DFT results

## α-cristobalite SiO2(101) with a single-silanol density of 4.9 nm⁻², band of the O-H stretch of hydrogen-bonded OH bonded to Si (mixed with the O-H stretch of weakly hydrogen-bonded OH bonded to Hf and Si; one mode per cell) at the reacting site after the step O-HfCl3* + Me2NNH2 → O-HfCl2(NHNMe2)* + HCl (earlier: HfCl4 binds at O-H and loses Cl as HCl), slab model with a cell area of 1.6 nm²
DFT-PBEsol results
remark: such values missed their lab check in r2SCAN+rVV10; the product may have lower forms
harmonic wavenumber: 3412 cm-1